Computed values

Y₃Te₂ (#62) | r2SCAN meta-GGA | density: 6.04 g/cm³ | energy above competing phases: -4 meV/atom | cohesive energy: 4.63 eV/atom | states at Fermi level: 0.38 per eV per atom
SnY₄N₃ (#194) | r2SCAN+rVV10, harmonic | lowest optical phonon at Γ (negative if imaginary) by r2SCAN: 41 cm⁻¹ | highest phonon at Γ without the LO shift by r2SCAN: 512 cm⁻¹ | lowest phonon among the waves that double the cell (negative if imaginary) by r2SCAN: 23 cm⁻¹ | most imaginary phonon (negative, or 0 if there is none) by r2SCAN: 0 cm⁻¹ | top of the phonon spectrum by r2SCAN: 514 cm⁻¹ | mean phonon frequency by r2SCAN: 258 cm⁻¹
Fe₄Sc₃Ge₄ (#71), neutral Fe-site vacancy, Fe-rich | r2SCAN meta-GGA | formation energy: 0.71 eV
Ag2SiSe2S (Cmc21) | r2SCAN+rVV10 | shear modulus: 13 GPa | Young's modulus: 36 GPa